Calculated properties

Compound  Symmetry  System  Functional  Result
ordered Ta0.25Nb0.75Ru3  #229  -  optB88-vdW  density of states within about 0.4 eV of the Fermi level 1.106 states/eV per atom
SrPdP  I41md  B substituting for P, 1 in 10  PBEsol  density of states within about 0.4 eV of the Fermi level 0.430 states/eV per atom
VCrPt6  #123  -  LDA  density of states within about 0.4 eV of the Fermi level 0.966 states/eV per atom; spin polarisation near the Fermi level 53.23 %; largest spin moment on one atom 2.850 μB; orbital moment of the most magnetic element 0.136 μB; energy of mixing from VPt3 and CrPt3 in the Pm-3m structure -18.82 meV/atom
Nb5In  #123  neutral indium vacancy, 24-atom cell  r2SCAN  density of states within about 0.4 eV of the Fermi level 0.892 states/eV per atom